We ran GGA-PBEsol on Mg_Ni substitution at the Σ3 (112)[1-10] STGB in CsCl-type NiAl (GB solute coverage = 1.24 atoms nm⁻²) (remark: not checked against measurements) and found that its segregation energy from the same sort of site in bulk NiAl (negative if bound) at the most stable site is -0.47 eV.